First-principles data

compound & symmetry & method & stiffness matrix element C$_{44}$ [GPa] & stiffness matrix element C$_{55}$ [GPa] & stiffness matrix element C$_{66}$ [GPa] & stiffness matrix element C$_{15}$ [GPa] & stiffness matrix element C$_{25}$ [GPa] & stiffness matrix element C$_{35}$ [GPa] \\
\hline
Rh$_3$SiB & P2$_1$/m, No. 11 & r²SCAN & 118 & 73.6 & 111 & -40.2 & 0.8 & -15.3 \\